Calculations on the reaction CH3* → CH2* + H* (decomposition of an adsorbed fragment; the group's H moves to a surface N atom that is three or more bonds from its site, and its C atom bonds to a surface In atom that is two bonds from its site) at two bonded surface atoms (In-CH3 and N-H) on otherwise clean InN(11$\bar{2}$0) surface (slab model with a 1.40 nm² lateral cell) with r2SCAN+rVV10 (remark: this method missed its lab check on barriers) yield an activation energy E$_a$ of 1.43 eV and an E$_a$,rev of 0.66 eV.

Calculations on the reaction O-SbCl2* + H2S → O-SbCl(SH)* + HCl (co-reactant's ligand exchange; following O-H* + SbCl3 → O-SbCl2* + HCl; the grafted Sb is bonded to one O of the surface) on α-cristobalite SiO$_2$(101) with 4.9 Q3 silanols (single Si-OH) per nm² (slab model with a 1.63 nm² lateral cell) with rev-vdW-DF2//r2SCAN+rVV10 (remark: r2SCAN+rVV10 missed its lab check on barriers; a higher saddle may lie on the way) yield a transition-state energy relative to the adsorbed state of 0.61 eV, an E$_{TS}$ relative to separated reactants of 0.17 eV, a backward barrier from the adsorbed products of 0.18 eV and an overall activation energy, largest rise from any state to a later one, with desorption included of 0.74 eV.

Calculations on the reaction Si-H + CH3OH → Si-OCH3 + H2 of one molecule with one Si-H bond in hydrogenated amorphous silicon (a-Si:H) containing 10% hydrogen (H$_{12}$Si$_{108}$ supercell) (one typical site, bond length 1.5 Å, first shell of attacked Si: H 1.50 Å, Si 2.33 Å, Si 2.35 Å, Si 2.48 Å, first shell of leaving H: 1 Si) with rev-vdW-DF2 on r2SCAN+rVV10 geometries (remark: barely checked against measurements; a learned potential made the glass; other bonds change too; probably about 0.2 eV too low, to judge by coupled cluster on molecules; the highest of 2 saddles) yield an activation energy relative to the molecule's lowest-energy state next to the bond of 2.18 eV.

Calculations on the ligand transfer O* + CH3COCl → O-CO(CH3)* + Cl*, which hands Cl to a top Zn atom (originally bonded to 3 O) on adsorbate-free wurtzite ZnO(10$\bar{1}$0) (periodic surface cell, 1.34 nm² in area) with r2SCAN+rVV10 (remark: not checked against measurements; no saddle was found; the barrier from the intact adsorbed state is unknown) yield an activation energy from the initial state of 0.00 eV.

Calculations on the ligand transfer F* + B(OCH3)3 → OCH3* + BF(OCH3)2, which hands OCH3 to a top Hf atom (originally bonded to 5 F and 3 O) on fluorinated monoclinic HfO2(-111), with 18.3 F per nm² (1.31 nm² cell) with HSE06-D3(BJ)//r2SCAN+rVV10 (remark: r2SCAN+rVV10 missed its lab check on barriers; a higher saddle may lie on the way; the barrier may be largely the molecule's release from another site; the starting site has a lower form; the surface is metastable, as it has a lower form) yield a ΔE‡ relative to the adsorbed state of 0.93 eV and a transition state energy with respect to the separated reactants of 0.02 eV.

With r2SCAN+rVV10, we obtain for the reaction CoCp(CO)2 → Co(C5H5)(CO)* + CO* (dissociative adsorption) on adsorbate-free Nb(110) (slab model with a 1.23 nm² lateral cell) (remark: this method missed its lab check on barriers; a higher saddle may lie on the way) a transition-state energy relative to the adsorbed state of 0.61 eV, an E$_{TS}$ relative to separated reactants of -5.38 eV and an E$_a$,rev of 0.39 eV.

With rev-vdW-DF2//r2SCAN+rVV10, we obtain for the reaction SiH4(g) → SiH3* + H* (dissociative adsorption; SiH3 goes to the Al atom and H to the N atom) at two top atoms that face each other across a trough (bare Al and bare N) on clean AlN(10-10) (1.23 nm² cell) (remark: r2SCAN+rVV10 missed its lab check on barriers) a transition-state energy relative to the adsorbed state of 0.51 eV, an E$_{TS}$ relative to separated reactants of 0.04 eV and an E$_a$,rev of 1.50 eV.

With rev-vdW-DF2//r2SCAN+rVV10, we obtain for the reaction Cl* + H* → HCl(g) (recombinative desorption) at facing atoms of two dimer rows (Ge-Cl and Ge-H) on otherwise clean Ge(001)-(2×1) surface (slab model with a 2.56 nm² lateral cell) (remark: r2SCAN+rVV10 missed its lab check on barriers) an activation energy E$_a$ of 1.11 eV, a backward barrier from the adsorbed products of 0.12 eV and an overall activation energy, largest rise from any state to a later one, with desorption included of 1.33 eV.

With HSE06-D3(BJ)//r2SCAN+rVV10 with a ωB97M-V cluster correction, we obtain for the etch step Cl2(g) → 2 Cl (together on the site's own Si), with the surface's Ge-Si (the named bond) and Si-Cl parted, and Ge-Cl formed (the first reaction of Cl2 near the Si-Ge back bond of (*Ge)(*Si)SiCl2; once the site has reacted with 1 Cl2) on Cl-terminated Si$_{0.5}$Ge$_{0.5}$(100)-(2×1) surface with one Cl per dimer atom (periodic surface cell, 1.22 nm² in area) (remark: r2SCAN+rVV10 missed its lab check on barriers; a higher saddle may lie on the way; another bond may react more easily; includes the strain of a crowded layer; one random arrangement of the alloy) a ΔE‡ relative to the adsorbed state of 1.18 eV, a transition state energy with respect to the separated reactants of 0.97 eV, a reverse reaction barrier of 3.30 eV and an overall activation barrier (maximum energy increase from any state to a subsequent one) of 1.18 eV.

Calculations on the reaction N-H* + SiH3(NiPr2) → N-SiH3* + HNiPr2 (first ligand exchange) on Si(100)-(2×1):NH$_2$,H (1 NH$_2$ + 1 H per dimer, all NH$_2$ on one side of the row) (simulation box cross-sectional area: 1.18 nm2) with r2SCAN+rVV10 (remark: this method missed its lab check on barriers) yield a transition-state energy above the adsorbed reactants of 0.81 eV, a TS energy relative to isolated reactants of 0.36 eV, a backward activation energy from the adsorbed product complex of 1.22 eV and an overall activation energy (maximum energy increase from any state to any later state, including desorption) of 0.81 eV.

Calculations on the reaction H2O → OH* + H* (dissociative adsorption) on W(110), with half a layer of O in threefold hollows (2×1) (1.13 nm² cell) with rev-vdW-DF2//r2SCAN+rVV10 (remark: r2SCAN+rVV10 missed its lab check on barriers) yield a transition-state energy relative to the adsorbed state of 0.38 eV, an E$_{TS}$ relative to separated reactants of -0.24 eV and an E$_a$,rev of 0.16 eV.

Calculations on the reaction Cl* + H* → HCl(g) (recombinative desorption) at two top atoms that face each other across a trough (Ga-Cl and P-H) on otherwise clean GaP(110) (1.25 nm² cell) with rev-vdW-DF2//r2SCAN+rVV10 (remark: r2SCAN+rVV10 missed its lab check on barriers; the saddle may be that of another motion) yield an E$_a$ of 0.97 eV, a backward activation energy from the adsorbed product complex of 0.02 eV and an overall activation energy (maximum energy increase from any state to any later state, including desorption) of 1.27 eV.